Relaxed structures from a DFT study of these cases:
- tricarbonyl(trimethylenemethane)ruthenium adsorbed on a full inhibitor layer of ethanol (bound by EtOH + OH* → C2H5O* + H2O; 4.5 per nm²) on hydroxylated monoclinic ZrO2(-111), with 4.5 bridging OH per nm²
- the reaction [C2H5O]* + Ru(tmm)(CO)3 → [C2H5O]Ru(tmm)(CO)2* + CO (Ru(tmm)(CO)3 = tricarbonyl(trimethylenemethane)ruthenium) at a full inhibitor layer of ethanol (bound by EtOH + OH* → C2H5O* + H2O; 4.5 per nm²) on hydroxylated monoclinic ZrO2(-111), with 4.5 bridging OH per nm²
- the reaction Ru(tmm)(CO)3 → Ru(tmm)(CO)2* + CO (Ru(tmm)(CO)3 = tricarbonyl(trimethylenemethane)ruthenium) at a full inhibitor layer of ethanol (bound by EtOH + OH* → C2H5O* + H2O; 4.5 per nm²) on hydroxylated monoclinic ZrO2(-111), with 4.5 bridging OH per nm²
- tricarbonyl(trimethylenemethane)ruthenium adsorbed on a full inhibitor layer of ethanol (bound by EtOH + OH* → C2H5O* + H2O; 4.5 per nm²), less one molecule per cell, on hydroxylated monoclinic ZrO2(-111), with 4.5 bridging OH per nm²
- the reaction O-H* + Ru(tmm)(CO)3 → O-Ru(CO)3(tmm·H)* (Ru(tmm)(CO)3 = tricarbonyl(trimethylenemethane)ruthenium) at a full inhibitor layer of ethanol (bound by EtOH + OH* → C2H5O* + H2O; 4.5 per nm²), less one molecule per cell, on hydroxylated monoclinic ZrO2(-111), with 4.5 bridging OH per nm²
- the reaction [C2H5O]* + Ru(tmm)(CO)3 → [C2H5O]Ru(tmm)(CO)2* + CO (Ru(tmm)(CO)3 = tricarbonyl(trimethylenemethane)ruthenium) at a full inhibitor layer of ethanol (bound by EtOH + OH* → C2H5O* + H2O; 4.5 per nm²), less one molecule per cell, on hydroxylated monoclinic ZrO2(-111), with 4.5 bridging OH per nm²
- the reaction Ru(tmm)(CO)3 → Ru(tmm)(CO)2* + CO (Ru(tmm)(CO)3 = tricarbonyl(trimethylenemethane)ruthenium) at a full inhibitor layer of ethanol (bound by EtOH + OH* → C2H5O* + H2O; 4.5 per nm²), less one molecule per cell, on hydroxylated monoclinic ZrO2(-111), with 4.5 bridging OH per nm²

They can include metastable forms and reference structures, such as a clean host or a free molecule. Learned potentials proposed many of the starting structures, and made any amorphous part.

A slab (C18H42O80RuZr36), relaxed in r2SCAN+rVV10 with the first 45 atoms held:
177
Lattice="11.9703 0 0 -4.9808 11.1149 0 0 0 30" pbc="T T F"
H 0.136 2.003 6.001
H 6.455 5.707 6.001
H 0.808 9.414 6
H 7.439 2.711 6.131
H 1.79 6.416 6.131
H -3.862 10.115 6.135
O -0.314 2.757 6.399
O 6.005 6.461 6.4
O 0.357 10.167 6.4
O 7.946 3.331 6.665
O 2.297 7.037 6.664
O -3.355 10.739 6.665
O 10.665 0.424 7.316
O 5.014 4.129 7.315
O -0.636 7.834 7.316
O 4.149 0.677 7.63
O 8.146 0.699 7.563
Zr 9.684 2.355 7.648
O -1.501 4.382 7.631
O 2.496 4.404 7.561
Zr 4.033 6.059 7.648
O -3.155 8.109 7.562
O 4.819 8.087 7.63
Zr -1.617 9.764 7.648
Zr 3.741 2.632 8.046
Zr -1.91 6.337 8.046
Zr 4.411 10.042 8.046
Zr 6.226 0.108 8.101
Zr 0.575 3.813 8.1
Zr 6.894 7.518 8.101
O 1.751 2.014 8.175
O 8.07 5.719 8.178
O 2.42 9.424 8.178
Zr 0.501 0.4 8.405
Zr 6.821 4.106 8.405
Zr 1.17 7.811 8.405
O 5.89 2.14 8.743
O 0.24 5.845 8.743
O 6.559 9.55 8.743
O -0.659 2.231 9.026
O 5.661 5.936 9.027
O 0.01 9.641 9.027
O 8.57 3.07 9.241
O 2.919 6.775 9.241
O -2.731 10.48 9.241
O 3.799 3.026 9.98
O -1.856 6.728 9.994
O 4.466 10.441 9.986
O 6.681 0.184 10.303
O 1.024 3.892 10.309
O 7.353 7.585 10.307
O 0.246 0.315 10.543
O 6.569 4.025 10.536
O 0.914 7.73 10.54
Zr 5.561 2.026 10.844
Zr -0.105 5.739 10.864
Zr 6.224 9.443 10.86
O 4.244 0.464 11.038
O -1.403 4.166 11.045
O 4.914 7.881 11.036
Zr -0.265 2.33 11.149
Zr 6.057 6.032 11.128
Zr 0.409 9.738 11.132
Zr 8.619 3.544 11.278
Zr 2.964 7.259 11.259
Zr -2.684 10.939 11.268
O 9.756 1.743 11.444
O 4.099 5.448 11.424
O -1.538 9.131 11.44
Zr 8.43 0.173 11.592
Zr 2.771 3.882 11.572
Zr -2.874 7.565 11.605
O 1.807 1.861 11.872
O 8.116 5.563 11.904
O 2.475 9.285 11.892
O 7.306 2 12.069
O 1.649 5.703 12.07
O -3.996 9.379 12.074
O 4.543 2.937 12.416
O 5.209 10.348 12.444
O -1.134 6.59 12.476
O 6.146 6.546 13.132
O 0.52 10.288 13.129
O -0.179 2.824 13.177
O 3.297 7.355 13.44
O 8.987 3.685 13.517
O -2.349 11.028 13.459
O 8.147 0.083 13.719
O 2.464 3.771 13.683
O -3.17 7.448 13.749
Zr 1.551 1.756 14.01
Zr 7.845 5.481 14.057
Zr 2.216 9.191 14.053
O 0.886 7.629 14.206
O 0.247 0.204 14.263
O 6.568 3.919 14.312
Zr 7.743 2.082 14.423
Zr 4.571 3.296 14.353
Zr 2.093 5.801 14.37
Zr -1.078 7.018 14.439
Zr -3.59 9.477 14.422
Zr 5.241 10.732 14.407
O 5.754 1.514 14.586
Zr 5.051 7.309 14.615
O 6.397 8.892 14.554
Zr -0.56 11.007 14.619
Zr -1.207 3.567 14.742
O 0.11 5.211 14.678
O 4.166 5.297 14.849
O 9.878 1.647 14.924
O -1.466 9.032 14.899
O 3.328 1.72 15.109
O 3.978 9.154 15.143
O -2.412 5.417 15.327
O 0.586 2.661 15.731
O 6.663 6.355 15.688
O 1.097 10.109 15.66
H 2.247 3.807 16.2
O 2.395 6.634 16.225
O 7.736 2.279 16.394
O -3.589 9.797 16.384
H -0.558 7.713 16.617
H 11.301 0.472 16.702
C 1.387 3.329 16.697
H 5.519 4.962 16.679
C 6.405 5.586 16.849
H 5.623 9.91 16.821
H 7.241 4.904 17.007
C 1.101 9.754 17.038
H 6.013 1.497 17.143
H 0.804 4.144 17.136
H 1.222 8.675 17.116
H 0.632 6.458 17.194
H 2.464 1.58 17.326
H 3.873 5.735 17.336
C -0.368 6.845 17.253
H -1.062 9.761 17.251
C 6.264 10.666 17.29
C 6.878 2.086 17.477
C 2.9 6.219 17.469
C -4.319 10.097 17.542
H 1.972 10.214 17.509
Ru -1.989 5.301 17.573
H -2.67 8.072 17.613
H 4.701 0.179 17.705
C -1.408 3.502 17.673
C -0.178 10.203 17.722
C 1.911 2.405 17.776
H 6.48 3.047 17.833
H 5.456 7.275 17.778
H 2.249 5.444 17.903
C 6.197 6.511 18.025
H 3.513 8.219 18.043
H 7.548 9.187 18.146
H -3.744 10.808 18.147
O 10.784 2.486 18.179
H 5.786 10.935 18.234
H 8.102 0.493 18.256
H 7.125 7.022 18.268
H 1.097 2.007 18.378
H 2.592 2.957 18.431
C -2.409 7.362 18.393
C -1.069 6.906 18.489
C 2.998 7.357 18.474
C 7.586 1.382 18.624
C 8.601 4.695 18.663
H 2.009 7.684 18.796
H -0.182 9.899 18.771
H 5.849 5.972 18.906
H 8.334 2.024 19.082
H -3.025 7.353 19.283
H 6.871 1.084 19.395
H 0.111 5.315 19.383
C -0.867 5.783 19.359
H 3.548 7.028 19.358
O 7.912 4.459 19.559
H -1.433 5.726 20.282

A slab (C19H42O81RuZr36), relaxed in r2SCAN+rVV10 with the first 45 atoms held:
179
Lattice="11.9703 0 0 -4.9808 11.1149 0 0 0 30" pbc="T T F"
H 0.136 2.003 6.001
H 6.455 5.707 6.001
H 0.808 9.414 6
H 7.439 2.711 6.131
H 1.79 6.416 6.131
H -3.862 10.115 6.135
O -0.314 2.757 6.399
O 6.005 6.461 6.4
O 0.357 10.167 6.4
O 7.946 3.331 6.665
O 2.297 7.037 6.664
O -3.355 10.739 6.665
O 10.665 0.424 7.316
O 5.014 4.129 7.315
O -0.636 7.834 7.316
O 4.149 0.677 7.63
O 8.146 0.699 7.563
Zr 9.684 2.355 7.648
O -1.501 4.382 7.631
O 2.496 4.404 7.561
Zr 4.033 6.059 7.648
O -3.155 8.109 7.562
O 4.819 8.087 7.63
Zr -1.617 9.764 7.648
Zr 3.741 2.632 8.046
Zr -1.91 6.337 8.046
Zr 4.411 10.042 8.046
Zr 6.226 0.108 8.101
Zr 0.575 3.813 8.1
Zr 6.894 7.518 8.101
O 1.751 2.014 8.175
O 8.07 5.719 8.178
O 2.42 9.424 8.178
Zr 0.501 0.4 8.405
Zr 6.821 4.106 8.405
Zr 1.17 7.811 8.405
O 5.89 2.14 8.743
O 0.24 5.845 8.743
O 6.559 9.55 8.743
O -0.659 2.231 9.026
O 5.661 5.936 9.027
O 0.01 9.641 9.027
O 8.57 3.07 9.241
O 2.919 6.775 9.241
O -2.731 10.48 9.241
O 3.793 3.035 9.99
O -1.85 6.709 9.982
O 4.466 10.443 9.982
O 6.678 0.183 10.314
O 1.034 3.892 10.311
O 7.345 7.593 10.304
O 0.247 0.319 10.54
O 6.566 4.029 10.536
O 0.916 7.726 10.544
Zr 6.209 9.442 10.846
Zr 5.546 2.047 10.865
Zr -0.078 5.726 10.851
O 4.251 0.471 11.027
O 4.911 7.868 11.021
Zr -0.253 2.323 11.145
O -1.403 4.168 11.051
Zr 6.046 6.034 11.14
Zr 0.396 9.744 11.157
Zr 8.618 3.537 11.266
Zr 2.962 7.25 11.282
Zr -2.678 10.982 11.252
O 9.761 1.725 11.448
O 4.106 5.449 11.449
O -1.56 9.146 11.408
Zr 8.412 0.169 11.585
Zr 2.78 3.869 11.621
Zr -2.868 7.57 11.554
O 1.819 1.884 11.896
O 8.108 5.565 11.89
O 2.452 9.279 11.9
O 7.298 1.998 12.074
O 1.654 5.698 12.1
O -3.996 9.394 12.063
O -1.096 6.644 12.424
O 5.145 10.256 12.43
O 4.551 2.951 12.46
O -0.143 2.869 13.137
O 6.132 6.579 13.176
O 0.445 10.207 13.186
O -2.291 11.054 13.388
O 8.942 3.634 13.464
O 3.305 7.364 13.487
O 8.118 0.072 13.714
O -3.183 7.466 13.661
O 2.503 3.805 13.755
O 0.192 0.209 13.936
Zr 7.877 5.482 14.035
Zr 2.215 9.204 14.048
Zr 1.552 1.723 14.085
Zr -3.561 9.51 14.238
O 6.549 3.968 14.317
Zr 7.698 2.088 14.414
Zr 4.568 3.332 14.443
Zr 2.072 5.801 14.446
Zr -1.076 7.001 14.368
O 0.931 7.606 14.363
Zr 5.248 10.746 14.359
O 5.733 1.508 14.617
Zr -1.24 3.558 14.612
O 0.119 5.175 14.566
Zr 5.104 7.313 14.705
Zr -0.644 10.999 14.715
O 6.489 8.989 14.752
O 9.869 1.601 14.866
O -1.513 8.968 14.885
O 4.126 5.449 14.999
O 3.343 1.77 15.1
O -2.319 5.432 15.132
O 4 9.144 15.15
O 0.421 2.598 15.672
O 1.115 10.106 15.683
O 6.919 6.476 15.759
O -3.039 10.812 15.852
H -3.396 7.699 16.071
O 7.881 2.548 16.319
H -0.187 5.769 16.573
O 1.849 6.06 16.639
C 7.711 7.288 16.622
H 0.266 8.29 16.675
H 7.197 0.28 16.874
O 4.746 3.47 16.899
H 7.124 8.149 16.939
H -0.245 0.574 16.973
C 0.679 2.927 17.03
C 1.511 10.561 16.97
H 1.305 3.822 17.064
H 7.074 4.207 17.194
C 0.557 6.22 17.236
H 6.581 9.941 17.172
C -3.34 10.684 17.221
H 4.826 0.798 17.278
H -1.168 4.021 17.31
C 7.754 3.38 17.43
C 4.204 4.375 17.409
H 1.239 2.12 17.506
C 0.144 7.642 17.541
H 4.173 8.34 17.498
H 2.019 9.746 17.495
C -4.832 10.82 17.502
H 9.014 5.847 17.561
H -2.972 9.716 17.601
H 10.679 2.289 17.667
C -0.639 3.16 17.744
H 8.729 3.828 17.651
H 5.654 7.261 17.749
H -0.474 10.213 17.739
C 0.275 11.009 17.731
H 2.191 0.342 17.776
C 8.261 6.581 17.841
H -0.913 7.647 17.829
C 4.64 7.508 18.019
H 0.521 5.635 18.159
Ru 3.328 5.699 18.33
H 7.471 6.079 18.401
H 0.71 8.058 18.37
H 6.271 2.257 18.528
H -3.25 7.325 18.497
H 6.95 10.952 18.57
C 7.28 2.64 18.666
H 5.486 0.148 18.767
H -0.488 3.397 18.798
H 7.947 1.804 18.892
H 2.421 8.352 19.224
C 2.35 4.456 19.336
C 4.253 7.242 19.37
H 7.275 3.315 19.526
H 5.783 5.716 19.639
C 2.903 7.511 19.704
C 4.777 6.014 19.905
O 1.876 3.699 20.066
H 2.532 7.235 20.683
H 4.449 5.699 20.889
O 7.283 8.621 23.245
C 7.765 9.269 24.03

A slab (C18H42O80RuZr36), relaxed in r2SCAN+rVV10 with the first 45 atoms held:
177
Lattice="11.9703 0 0 -4.9808 11.1149 0 0 0 30" pbc="T T F"
H 0.136 2.003 6.001
H 6.455 5.707 6.001
H 0.808 9.414 6
H 7.439 2.711 6.131
H 1.79 6.416 6.131
H -3.862 10.115 6.135
O -0.314 2.757 6.399
O 6.005 6.461 6.4
O 0.357 10.167 6.4
O 7.946 3.331 6.665
O 2.297 7.037 6.664
O -3.355 10.739 6.665
O 10.665 0.424 7.316
O 5.014 4.129 7.315
O -0.636 7.834 7.316
O 4.149 0.677 7.63
O 8.146 0.699 7.563
Zr 9.684 2.355 7.648
O -1.501 4.382 7.631
O 2.496 4.404 7.561
Zr 4.033 6.059 7.648
O -3.155 8.109 7.562
O 4.819 8.087 7.63
Zr -1.617 9.764 7.648
Zr 3.741 2.632 8.046
Zr -1.91 6.337 8.046
Zr 4.411 10.042 8.046
Zr 6.226 0.108 8.101
Zr 0.575 3.813 8.1
Zr 6.894 7.518 8.101
O 1.751 2.014 8.175
O 8.07 5.719 8.178
O 2.42 9.424 8.178
Zr 0.501 0.4 8.405
Zr 6.821 4.106 8.405
Zr 1.17 7.811 8.405
O 5.89 2.14 8.743
O 0.24 5.845 8.743
O 6.559 9.55 8.743
O -0.659 2.231 9.026
O 5.661 5.936 9.027
O 0.01 9.641 9.027
O 8.57 3.07 9.241
O 2.919 6.775 9.241
O -2.731 10.48 9.241
O 3.793 3.035 9.991
O -1.85 6.709 9.982
O 4.466 10.443 9.982
O 6.678 0.183 10.314
O 1.034 3.891 10.311
O 7.345 7.593 10.304
O 0.247 0.319 10.54
O 6.566 4.028 10.536
O 0.916 7.726 10.544
Zr 6.209 9.441 10.846
Zr 5.546 2.047 10.864
Zr -0.078 5.726 10.851
O 4.25 0.471 11.027
O 4.911 7.868 11.022
Zr -0.253 2.323 11.144
O -1.403 4.168 11.052
Zr 6.046 6.034 11.14
Zr 0.395 9.743 11.157
Zr 8.618 3.537 11.266
Zr 2.962 7.249 11.282
Zr -2.678 10.982 11.251
O 9.761 1.725 11.448
O 4.106 5.449 11.448
O -1.56 9.146 11.408
Zr 8.413 0.169 11.585
Zr 2.78 3.87 11.62
Zr -2.868 7.57 11.554
O 1.819 1.884 11.897
O 8.108 5.565 11.89
O 2.452 9.279 11.9
O 7.298 1.998 12.074
O 1.654 5.698 12.099
O -3.995 9.394 12.063
O -1.096 6.644 12.424
O 5.146 10.256 12.43
O 4.552 2.951 12.46
O -0.143 2.869 13.137
O 6.132 6.578 13.177
O 0.444 10.207 13.185
O -2.292 11.054 13.388
O 8.941 3.634 13.464
O 3.306 7.364 13.486
O 8.119 0.071 13.714
O -3.184 7.465 13.661
O 2.503 3.806 13.754
O 0.192 0.208 13.939
Zr 7.876 5.482 14.035
Zr 2.214 9.203 14.047
Zr 1.552 1.723 14.084
Zr -3.561 9.509 14.238
O 6.548 3.967 14.318
Zr 7.697 2.087 14.412
Zr 4.568 3.332 14.442
Zr 2.072 5.801 14.445
Zr -1.076 7.001 14.366
O 0.931 7.605 14.362
Zr 5.248 10.746 14.359
O 5.731 1.507 14.615
Zr -1.24 3.558 14.611
O 0.119 5.175 14.567
Zr 5.104 7.313 14.704
Zr -0.645 10.998 14.714
O 6.489 8.988 14.753
O 9.869 1.601 14.866
O -1.513 8.967 14.882
O 4.125 5.449 14.999
O 3.342 1.77 15.1
O -2.319 5.431 15.132
O 4 9.143 15.151
O 0.421 2.597 15.672
O 1.113 10.104 15.683
O 6.918 6.474 15.759
O -3.036 10.808 15.854
H -3.393 7.691 16.074
O 7.877 2.54 16.319
H -0.185 5.756 16.576
O 1.849 6.059 16.64
C 7.711 7.286 16.622
H 0.251 8.282 16.666
H 7.196 0.275 16.876
O 4.746 3.472 16.902
H 7.126 8.149 16.936
H -0.24 0.573 16.975
C 0.682 2.925 17.03
C 1.508 10.558 16.97
H 1.308 3.821 17.064
H 7.075 4.203 17.192
C 0.557 6.214 17.237
H 6.584 9.941 17.176
C -3.336 10.68 17.223
H 4.824 0.797 17.276
H -1.164 4.018 17.317
C 7.753 3.374 17.429
C 4.206 4.38 17.408
H 1.244 2.118 17.503
C 0.135 7.636 17.535
H 4.159 8.345 17.485
H 2.014 9.742 17.495
C -4.828 10.819 17.505
H 8.73 3.82 17.649
H 9.008 5.845 17.57
H -2.969 9.712 17.603
H 10.684 2.285 17.673
C -0.634 3.157 17.748
H 5.648 7.277 17.741
H -0.479 10.212 17.736
C 0.272 11.007 17.729
H 2.196 0.338 17.777
C 8.252 6.578 17.845
H -0.921 7.635 17.826
C 4.633 7.52 18.012
H 0.525 5.635 18.163
Ru 3.328 5.706 18.326
H 7.459 6.074 18.397
H 0.701 8.059 18.36
H 6.269 2.254 18.528
H -3.265 7.32 18.508
H 6.955 10.953 18.574
C 7.278 2.637 18.666
H 5.481 0.145 18.766
H -0.479 3.393 18.802
H 7.945 1.802 18.895
H 2.408 8.356 19.217
C 2.359 4.46 19.336
C 4.246 7.255 19.363
H 7.272 3.314 19.525
H 5.784 5.738 19.634
C 2.894 7.517 19.696
C 4.777 6.032 19.902
O 1.89 3.696 20.063
H 2.527 7.241 20.676
H 4.453 5.721 20.889

A slab (C17H38O81RuZr36), relaxed in r2SCAN+rVV10 with the first 45 atoms held:
173
Lattice="11.9703 0 0 -4.9808 11.1149 0 0 0 30" pbc="T T F"
H 0.136 2.003 6.001
H 6.455 5.707 6.001
H 0.808 9.414 6
H 7.439 2.711 6.131
H 1.79 6.416 6.131
H -3.862 10.115 6.135
O -0.314 2.757 6.399
O 6.005 6.461 6.4
O 0.357 10.167 6.4
O 7.946 3.331 6.665
O 2.297 7.037 6.664
O -3.355 10.739 6.665
O 10.665 0.424 7.316
O 5.014 4.129 7.315
O -0.636 7.834 7.316
O 4.149 0.677 7.63
O 8.146 0.699 7.563
Zr 9.684 2.355 7.648
O -1.501 4.382 7.631
O 2.496 4.404 7.561
Zr 4.033 6.059 7.648
O -3.155 8.109 7.562
O 4.819 8.087 7.63
Zr -1.617 9.764 7.648
Zr 3.741 2.632 8.046
Zr -1.91 6.337 8.046
Zr 4.411 10.042 8.046
Zr 6.226 0.108 8.101
Zr 0.575 3.813 8.1
Zr 6.894 7.518 8.101
O 1.751 2.014 8.175
O 8.07 5.719 8.178
O 2.42 9.424 8.178
Zr 0.501 0.4 8.405
Zr 6.821 4.106 8.405
Zr 1.17 7.811 8.405
O 5.89 2.14 8.743
O 0.24 5.845 8.743
O 6.559 9.55 8.743
O -0.659 2.231 9.026
O 5.661 5.936 9.027
O 0.01 9.641 9.027
O 8.57 3.07 9.241
O 2.919 6.775 9.241
O -2.731 10.48 9.241
O 3.802 3.034 9.981
O -1.854 6.728 9.981
O 4.47 10.433 9.998
O 6.686 0.18 10.318
O 1.028 3.89 10.296
O 7.349 7.608 10.315
O 0.244 0.315 10.542
O 6.562 4.021 10.538
O 0.915 7.735 10.545
Zr -0.091 5.733 10.843
Zr 5.56 2.03 10.852
Zr 6.214 9.448 10.866
O 4.249 0.466 11.012
O -1.407 4.164 11.025
O 4.909 7.878 11.021
Zr -0.268 2.331 11.134
Zr 6.05 6.037 11.134
Zr 0.397 9.75 11.176
Zr 8.617 3.539 11.266
Zr 2.96 7.26 11.275
Zr -2.675 10.969 11.253
O 9.757 1.726 11.442
O 4.109 5.446 11.447
O -1.556 9.141 11.425
Zr 8.43 0.158 11.607
Zr 2.776 3.879 11.574
Zr -2.875 7.571 11.576
O 1.798 1.884 11.866
O 8.111 5.566 11.874
O 2.458 9.286 11.909
O 7.3 1.982 12.076
O 1.649 5.696 12.058
O -3.992 9.41 12.107
O 4.528 2.907 12.438
O -1.13 6.59 12.429
O 5.211 10.3 12.486
O -0.168 2.862 13.148
O 6.154 6.606 13.145
O 0.448 10.252 13.203
O 8.97 3.644 13.448
O -2.293 11.091 13.397
O 3.325 7.357 13.458
O 8.123 0.061 13.733
O 2.484 3.79 13.696
O -3.189 7.457 13.687
Zr 1.568 1.79 14.017
Zr 7.883 5.473 14.024
Zr 2.198 9.194 14.053
O 0.26 0.212 14.215
O 6.551 3.922 14.19
O 0.905 7.609 14.2
Zr -3.531 9.511 14.305
Zr 7.708 2.081 14.376
Zr 4.573 3.33 14.382
Zr 2.091 5.803 14.381
Zr -1.075 6.98 14.371
Zr 5.257 10.735 14.451
O 5.735 1.513 14.732
Zr -1.246 3.568 14.661
O 0.122 5.193 14.698
Zr 5.096 7.296 14.667
O -1.485 8.943 14.832
O 6.521 8.943 14.813
Zr -0.668 10.993 14.769
O 9.822 1.628 14.888
O 4.188 5.351 14.923
O 4.004 9.13 15.145
O 3.301 1.802 15.152
O -2.344 5.421 15.154
O 0.443 2.602 15.692
O 6.783 6.333 15.683
O 1.086 10.042 15.727
O -2.727 10.58 16.04
O 7.853 2.647 16.308
O 2.166 6.355 16.321
H 1.761 0.233 16.351
H 7.221 0.259 16.821
H 6.521 4.128 16.834
H 7.857 7.683 16.82
H 0.848 7.86 16.813
H 1.467 3.983 16.853
C 7.261 6.765 16.942
O 5.87 10.913 16.944
C 0.805 3.113 16.965
C 1.623 10.477 16.97
H 0.275 6.213 17.117
H 6.015 2.474 17.208
C 6.888 3.15 17.186
H -0.983 4.325 17.225
C 1.167 6.864 17.158
H 7.923 5.998 17.358
H 2.274 9.691 17.37
H 1.356 2.345 17.52
H 5.486 7.874 17.506
H 4.843 0.474 17.554
C -0.45 3.503 17.726
H -1.135 2.655 17.814
H 5.443 6.146 17.921
C 6.087 7.027 17.866
C 0.495 10.778 17.937
C 6.386 10.877 17.971
H -0.133 9.897 18.089
H -2.92 9.271 18.168
H 2.528 0.523 18.316
C 7.456 3.281 18.588
H 8.322 3.947 18.586
C 1.656 6.946 18.594
H -0.214 3.867 18.728
H 2.535 7.592 18.659
H 6.424 7.278 18.872
H 0.879 11.108 18.905
H 7.784 2.307 18.958
H 1.941 5.956 18.956
H 0.879 7.349 19.249
C -3.188 9.262 19.219
H 6.71 3.683 19.28
C 2.221 0.511 19.354
H -3.329 8.295 19.689
Ru -4.807 10.752 19.703
H 2.411 1.41 19.928
C -2.783 10.367 20.03
C 11.349 1.217 20.437
C 5.848 9.539 20.379
O 5.079 8.815 20.819
O 10.907 2.162 20.905
C -3.326 10.398 21.351
H -3.48 9.463 21.875
H 1.837 0.153 21.97

A slab (C17H38O81RuZr36), relaxed in r2SCAN+rVV10 with the first 45 atoms held:
173
Lattice="11.9703 0 0 -4.9808 11.1149 0 0 0 30" pbc="T T F"
H 0.136 2.003 6.001
H 6.455 5.707 6.001
H 0.808 9.414 6
H 7.439 2.711 6.131
H 1.79 6.416 6.131
H -3.862 10.115 6.135
O -0.314 2.757 6.399
O 6.005 6.461 6.4
O 0.357 10.167 6.4
O 7.946 3.331 6.665
O 2.297 7.037 6.664
O -3.355 10.739 6.665
O 10.665 0.424 7.316
O 5.014 4.129 7.315
O -0.636 7.834 7.316
O 4.149 0.677 7.63
O 8.146 0.699 7.563
Zr 9.684 2.355 7.648
O -1.501 4.382 7.631
O 2.496 4.404 7.561
Zr 4.033 6.059 7.648
O -3.155 8.109 7.562
O 4.819 8.087 7.63
Zr -1.617 9.764 7.648
Zr 3.741 2.632 8.046
Zr -1.91 6.337 8.046
Zr 4.411 10.042 8.046
Zr 6.226 0.108 8.101
Zr 0.575 3.813 8.1
Zr 6.894 7.518 8.101
O 1.751 2.014 8.175
O 8.07 5.719 8.178
O 2.42 9.424 8.178
Zr 0.501 0.4 8.405
Zr 6.821 4.106 8.405
Zr 1.17 7.811 8.405
O 5.89 2.14 8.743
O 0.24 5.845 8.743
O 6.559 9.55 8.743
O -0.659 2.231 9.026
O 5.661 5.936 9.027
O 0.01 9.641 9.027
O 8.57 3.07 9.241
O 2.919 6.775 9.241
O -2.731 10.48 9.241
O 3.802 3.035 9.981
O -1.854 6.728 9.981
O 4.47 10.433 9.997
O 6.686 0.18 10.318
O 1.028 3.89 10.296
O 7.349 7.608 10.314
O 0.245 0.315 10.543
O 6.562 4.021 10.539
O 0.915 7.735 10.545
Zr -0.091 5.733 10.843
Zr 5.559 2.031 10.852
Zr 6.215 9.448 10.866
O 4.248 0.466 11.012
O -1.407 4.164 11.025
O 4.909 7.878 11.02
Zr -0.268 2.331 11.134
Zr 6.05 6.037 11.134
Zr 0.396 9.75 11.176
Zr 8.617 3.54 11.267
Zr 2.96 7.26 11.275
Zr -2.675 10.969 11.253
O 9.757 1.726 11.442
O 4.11 5.446 11.447
O -1.556 9.142 11.426
Zr 8.43 0.158 11.607
Zr 2.776 3.879 11.574
Zr -2.875 7.571 11.576
O 1.798 1.884 11.866
O 8.111 5.567 11.874
O 2.457 9.286 11.908
O 7.3 1.982 12.075
O 1.649 5.696 12.058
O -3.992 9.41 12.107
O 4.527 2.906 12.438
O -1.129 6.59 12.429
O 5.211 10.3 12.485
O -0.168 2.862 13.148
O 6.154 6.608 13.145
O 0.448 10.253 13.203
O 8.97 3.645 13.448
O -2.293 11.091 13.397
O 3.325 7.358 13.458
O 8.123 0.061 13.732
O 2.485 3.789 13.696
O -3.188 7.457 13.687
Zr 1.568 1.79 14.017
Zr 7.884 5.473 14.024
Zr 2.198 9.194 14.053
O 0.259 0.212 14.213
O 6.55 3.923 14.185
O 0.906 7.609 14.2
Zr -3.531 9.511 14.306
Zr 7.708 2.082 14.374
Zr 4.573 3.331 14.382
Zr 2.091 5.803 14.381
Zr -1.074 6.98 14.371
Zr 5.257 10.735 14.449
O 5.736 1.514 14.73
Zr -1.246 3.568 14.66
O 0.122 5.193 14.696
Zr 5.096 7.297 14.666
O -1.484 8.944 14.832
O 6.52 8.943 14.812
Zr -0.667 10.993 14.767
O 9.821 1.629 14.889
O 4.188 5.351 14.923
O 4.004 9.131 15.145
O 3.302 1.801 15.152
O -2.343 5.421 15.154
O 0.444 2.601 15.69
O 6.784 6.332 15.681
O 1.088 10.042 15.727
O -2.733 10.578 16.042
O 7.849 2.654 16.306
O 2.163 6.353 16.321
H 1.752 0.231 16.351
H 7.226 0.26 16.815
H 6.518 4.137 16.827
H 7.86 7.68 16.82
H 0.849 7.863 16.81
H 1.466 3.976 16.862
C 7.255 6.768 16.942
O 5.877 10.912 16.946
C 0.799 3.109 16.968
C 1.625 10.48 16.968
H 0.269 6.217 17.109
H 6.001 2.483 17.186
C 6.876 3.156 17.177
H -0.986 4.329 17.214
C 1.163 6.865 17.155
H 7.907 5.997 17.368
H 2.273 9.693 17.372
H 4.848 0.485 17.546
H 1.341 2.338 17.526
H 5.484 7.893 17.484
C -0.461 3.504 17.719
H -1.15 2.659 17.802
H 5.425 6.168 17.912
C 6.076 7.044 17.854
C 0.498 10.789 17.933
C 6.388 10.877 17.975
H -0.133 9.91 18.089
H -2.926 9.265 18.176
H 2.528 0.513 18.315
C 7.428 3.278 18.586
H 8.297 3.94 18.598
C 1.646 6.944 18.593
H -0.231 3.868 18.723
H 2.529 7.583 18.662
H 5.864 0.008 18.9
H 6.406 7.302 18.861
H 7.748 2.3 18.955
H 1.921 5.952 18.958
H 0.869 7.353 19.244
C -3.194 9.259 19.228
H 6.675 3.678 19.27
C 2.224 0.507 19.353
H -3.337 8.295 19.7
Ru -4.807 10.755 19.707
H 2.417 1.408 19.923
C -2.783 10.365 20.034
C 11.353 1.224 20.438
C 5.846 9.55 20.391
O 5.079 8.828 20.839
O 10.913 2.17 20.906
C -3.325 10.404 21.355
H -3.482 9.472 21.884
H 1.841 0.161 21.97
